DFT results

rev-vdW-DF2 gives dissociation of adsorbed SiHBr2 into SiHBr* and Br* on Si-terminated t-WSi2(112) (tetragonal) (remark: this method missed its lab check; no saddle, as the path falls straight to the products) an energy of the proposed path's top above the adsorbed reactant of 0.09 eV.